DFT results

Crystal, Symmetry, Functional, Computed band-gap energy [eV]
NiRuTe4, "P-1, #2", r2SCAN, 0.00
Au2RuO5, Pbam, r2SCAN, 0.00